formula	space group	case	functional	result
monoclinic HfO$_2$	P2$_1$/c	defect pair of substitutional nitrogen on the oxygen site and substitutional magnesium on the hafnium site	DFT-r2SCAN	charge-state transition level (2+/+) referenced to the VBM 1.15 eV; charge-state transition level (+/0) referenced to the VBM 1.34 eV; charge-state transition level (0/3-) referenced to the VBM 1.75 eV
MgIn2SnAs4	I-42m	Al on Mg's site, in the growth that favours it most	r2SCAN+rVV10 with HSE06 band edges	formation energy for E$_F$ in the middle of the band gap -0.03 eV